Calculated properties

We ran ωB97M-V/SMD//B3LYP-D4 on the fourth intermediate in the aqueous cleavage of the Zr-O bond of ZrF3-OZr(OH)3 (a cluster model of ZrO2) by H2O2 (keeping its O-O bond) (3 further explicit waters, etchant at 1 mol/L, a path on which the metal first binds the new group; at this point: with the bond whole and a new group other than water on the metal) and found that its Wiberg bond order between the central Zr and the leaving O is 0.25, its intrinsic atomic orbital partial charge on the central zirconium atom is 1.88 e and its net atomic charge of the leaving O from IAO population analysis is -0.69 e.

When Nb on W's site at the 1/2⟨111⟩ edge dislocation in W (Im-3m) (Burgers vector 1/2⟨111⟩, line along ⟨112⟩, glide plane (110), one defect per 7.7 Å of line) is calculated with RPBE on PBEsol geometries (remark: the same calculation in r2SCAN missed its lab check), the defect–dislocation interaction energy, with attraction counted as positive is 0.44 eV.

When a t-Hf0.5Zr0.5O2 (112) slab in vacuum (P42/nmc, 8 cation layers) (indexed with a = 3.6 Å, b = 3.6 Å, c = 5.2 Å, alternating Hf/Zr layers, coverage of 1 HF per 37 Å² surface cell on each side) is calculated with LDA on r2SCAN+rVV10 geometries (remark: not checked against measurements; it may have no barrier to the lower form; only metastable), the surface energy σ (mean of both faces, relative to the crystal and free HF at 0 K) is 0.57 J/m2 and the ΔE vs. bulk m-phase (P21/c) and free HF at 0 K is 246.6 meV per cation.

We ran ωB97X-D3(BJ) on gaseous Ti(SiCl3)CpCl2 and found that its μ is 5.39 D.

We ran r2SCAN on IGZO (R3m) (assuming an ordered atomic arrangement) and found that its smallest eigenvalue of the on-site force-constant matrix of In is 10.2 eV/Å², its In self-force constant in the principal direction of intermediate stiffness is 19.5 eV/Å² and its largest eigenvalue of the on-site force-constant matrix of In is 19.5 eV/Å².

When a surface Co atom (bonded to 9 Co, and to Cl of the adsorbate; 0.1 Å above the adsorbate-free surface's top heavy atom; one of 3 alike) beside reacted SiHCl3 (split into Cl2Si (on Co), H (on Co) and Cl (on Co)) on clean (0001) surface of cobalt (at a coverage of 1.19/nm²) is calculated with r2SCAN ΔSCF on r2SCAN+rVV10 geometries (remark: its lab check passed, but had no case like this; its calibration, in a metal, may not carry over; other products may be lower; about the mean of a spin-split line), the BE(Co 2p3/2) relative to the Fermi edge with single-line experimental calibration is 778.30 eV.

We ran r2SCAN on HSE06 geometries on Cu on In's site in bixbyite In2O3 (Ia-3) (charge +1, spin 3/2, on the In site with 6 O at a mean 2.18 Å, about C1 symmetry, nucleus: Cu with 6 O at 1.99 to 2.08 Å, part of the defect and with the most spin) (remark: transition-metal guests' couplings missed their lab check; the ground state is unsure; the orbital term is left out, and may be large) and found that its ⁶³Cu anisotropic HFCC T with A∥ = A_iso + 2T is -12.1 MHz.

When Al(CH3)2Br/Al3Ta(110) (Al-terminated) is calculated with detailed balance with unit sticking on optB88-vdW//rev-vdW-DF2 (remark: the same calculation in rev-vdW-DF2 missed its lab check on binding energies), the log10(k_des/s⁻¹) at 200 °C is 2.6, the log10(k_des/s⁻¹) at 300 °C is 5.2 and the log10(k_des/s⁻¹) at 400 °C is 7.1.